## interstitial H atom near the interface of HfO₂ with GaN(0001), N-face (0001̄) GaN against a-HfO₂, interface 2, 4.6 Å into the amorphous side, neighbours 1 O (charge +1) or 3 Hf (charge -1)
HSE06 hybrid DFT results
remark: one site in one model; the H stays a proton, with its electrons on the stack's own atoms; this method missed its lab check
isotropic part of the 177Hf hyperfine tensor at the atom with the largest spin, charge state 0: 77.4 MHz

## missing O atom with Cl added, near the boundary of amorphous HfO₂ on amorphous SiO₂, at a depth of 5.5 Å in amorphous HfO₂ from interface 1
HSE06 hybrid DFT results
remark: one site in one model; this method missed its lab check
isotropic part of the 177Hf hyperfine tensor at the atom with the largest spin, charge state 0: 62.9 MHz